Simulation summary

When bismuth at the hafnium position (Bi_Hf) in ordered Hf0.5Zr0.5O2 (P-1) (chemically ordered alloy) is calculated with r²SCAN with HSE06 band edges (remark: a further charge may be stable; this method missed its lab check), the maximum stable charge state is 1 e and the lowest stable net charge is -1 e.
When an iron interstitial defect (Fe_i) in t-ZrO2 is calculated with DD-RSH-CAM (remark: a lower state may be missing; a further charge may be stable; this method missed its lab check), the maximum stable charge state is 6 e and the lowest stable net charge is 0.00 e.
When a silicon interstitial defect (Si_i) in monoclinic As2Te3 is calculated with DD-RSH-CAM (remark: a lower state may be missing; a further charge may be stable; this method missed its lab check), the maximum stable charge state is 2 e.
When chlorine at the silicon position (Cl_Si) in FeSi-type RuSi is calculated with r²SCAN with HSE06 band edges (remark: a further charge may be stable; this method missed its lab check), the maximum stable charge state is 1 e and the lowest stable net charge is 0.00 e.
We ran DD-RSH-CAM on platinum at the titanium position (Pt_Ti) in rutile TiO2 and found that its maximum stable charge state is 2 e and its lowest stable net charge is -2 e.
When interstitial Au in beta-Ga2O3 (C2/m) is calculated with r²SCAN with HSE06 band edges (remark: a lower state may be missing; a further charge may be stable), the maximum stable charge state is 3 e and the lowest stable net charge is 1 e.
When P on B's site in h-BN (P63/mmc) is calculated with HSE, the maximum stable charge state is 2 e and the lowest stable net charge is 0.00 e.
When zirconium at the gallium position (Zr_Ga) in CuAu-ordered Ga0.5Al0.5As (P-4m2) (chemically ordered alloy) is calculated with DD-RSH-CAM (remark: this method missed its lab check), the maximum stable charge state is 1 e.